{"formula": "Ni₅GeTe₂", "sg": "I4/mmm, No. 139", "xc": "r2SCAN+rVV10", "colour CIELAB (L*)": 82, "colour CIELAB (a*)": -1, "colour CIELAB (b*)": 10, "colour CIELAB (C*)": 10}
{"formula": "HgGeSe", "sg": "P2₁/m, No. 11", "xc": "r2SCAN+rVV10", "colour CIELAB (L*)": 77, "colour CIELAB (a*)": -2, "colour CIELAB (b*)": -1, "colour CIELAB (C*)": 2}
{"formula": "PtAu2Sn4", "sg": "C2/m", "xc": "r2SCAN meta-GGA", "colour CIELAB (L*)": 86, "colour CIELAB (a*)": 1, "colour CIELAB (b*)": -1, "colour CIELAB (C*)": 2}
{"formula": "La6Sn3O2", "sg": "I4/mmm", "xc": "r2SCAN meta-GGA", "colour CIELAB (L*)": 69, "colour CIELAB (a*)": 4, "colour CIELAB (b*)": -3, "colour CIELAB (C*)": 5}
{"formula": "LaNiSi", "sg": "P-6m2", "xc": "r2SCAN meta-GGA", "colour CIELAB (L*)": 74, "colour CIELAB (a*)": -2, "colour CIELAB (b*)": 7, "colour CIELAB (C*)": 7}
{"formula": "Nb₅SiB₂", "sg": "I4/mcm, No. 140", "xc": "r2SCAN meta-GGA", "colour CIELAB (L*)": 77, "colour CIELAB (a*)": -1, "colour CIELAB (b*)": 3, "colour CIELAB (C*)": 3}
{"formula": "Pt-Cu-Ga compound PtCu₂Ga₂", "sg": "C2/m, No. 12", "xc": "r2SCAN meta-GGA", "colour CIELAB (L*)": 81, "colour CIELAB (a*)": 2, "colour CIELAB (b*)": 1, "colour CIELAB (C*)": 2}
{"formula": "Nb3V8Ru", "sg": "R3m", "xc": "r2SCAN meta-GGA", "colour CIELAB (L*)": 83, "colour CIELAB (a*)": -1, "colour CIELAB (b*)": 5, "colour CIELAB (C*)": 5}
{"formula": "Ca4PdPt", "sg": "C2/c", "xc": "r2SCAN meta-GGA", "colour CIELAB (L*)": 82, "colour CIELAB (a*)": -4, "colour CIELAB (b*)": 24, "colour CIELAB (C*)": 24}
{"formula": "Ti4Fe3Pt", "sg": "P4/mmm", "xc": "r2SCAN meta-GGA", "colour CIELAB (L*)": 76, "colour CIELAB (a*)": 1, "colour CIELAB (b*)": 5, "colour CIELAB (C*)": 5}
{"formula": "Mg-Rh-Pd compound Mg₅RhPd₆", "sg": "Immm, No. 71", "xc": "r2SCAN meta-GGA", "colour CIELAB (L*)": 84, "colour CIELAB (a*)": 0.00, "colour CIELAB (b*)": 4, "colour CIELAB (C*)": 4}
{"formula": "vanadium silicide VSi", "sg": "P2₁3, No. 198", "xc": "r2SCAN meta-GGA", "colour CIELAB (L*)": 76, "colour CIELAB (a*)": 2, "colour CIELAB (b*)": 0.00, "colour CIELAB (C*)": 2}